Computed values

Calculations on the Mg_i defect in aluminum antimonide AlSb in F-43m, No. 216 (charge +2, no free-carrier scattering, 1e20 defects/cm³) with r2SCAN + T-matrix and Boltzmann transport (remark: this method missed its lab check on dopants that give free carriers; the defect's scattering is probably a little low) yield a drop in κ_lat at T = 300 K of 41 % and an added lattice thermal resistivity Δ(1/κ_L) at 300 K of 11 m K/kW.
Calculations on the K_C defect in 4H-SiC (4H polytype, hexagonal (h) C site, charge +1, 2 unpaired electrons, no free-carrier scattering, 1e20 defects/cm³, averaged over directions) with PBEsol (partly with r2SCAN force constants) + T-matrix and Boltzmann transport (remark: the same calculation in r2SCAN missed its lab check on dopants that give free carriers; the defect's scattering is probably a little low; leaves out scattering by the defect's spin or reorientation; from a small supercell, whose images affect the defect strongly; sensitive to a small gap between the defect's levels) yield a drop in κ_lat at T = 300 K of 67 % and an added lattice thermal resistivity Δ(1/κ_L) at 300 K of 4.7 m K/kW.
With PBEsol (partly with r2SCAN force constants) + T-matrix and Boltzmann transport, we obtain for Ag on Zn's site in ZnInGaO4 in R3m (ordered model, charge +1, no free-carrier scattering, 1e20 defects/cm³, averaged over directions) (remark: the same calculation in r2SCAN missed its lab check on dopants that give free carriers; the defect's scattering is probably a little low; the real, disordered material conducts heat much less well; probably a little high, from the phonon mesh) a drop in κ_lat at T = 300 K of 22 % and an added lattice thermal resistivity Δ(1/κ_L) at 300 K of 13 m K/kW.
With HSE06 (partly with r2SCAN force constants) + T-matrix and Boltzmann transport, we obtain for the Zn_Ga defect in corundum-type Ga2O3 (charge +1, 2 unpaired electrons, no free-carrier scattering, 1e20 defects/cm³, averaged over directions) (remark: the same calculation in r2SCAN missed its lab check on dopants that give free carriers; the defect's scattering is probably a little low; leaves out scattering by the defect's spin or reorientation; the change in the bonds probably reaches beyond the atoms calculated) a drop in κ_lat at T = 300 K of 15 % and an added lattice thermal resistivity Δ(1/κ_L) at 300 K of 12 m K/kW.
Calculations on Br on O's site in wurtzite ZnO in P63mc (charge +1, no free-carrier scattering, 1e20 defects/cm³, averaged over directions) with PBEsol (partly with r2SCAN force constants) + T-matrix and Boltzmann transport (remark: the same calculation in r2SCAN missed its lab check on dopants that give free carriers; the defect's scattering is probably a little low) yield a drop in κ_lat at T = 300 K of 37 % and an added lattice thermal resistivity Δ(1/κ_L) at 300 K of 13 m K/kW.
With r2SCAN + T-matrix and Boltzmann transport, we obtain for the Bi_As defect in cubic InAs in F-43m, No. 216 (neutral, 1e20 defects/cm³) (remark: this method missed its lab check; the host's gap nearly or wholly closes in this functional) a drop in κ_lat at T = 300 K of 45 % and an added lattice thermal resistivity Δ(1/κ_L) at 300 K of 33 m K/kW.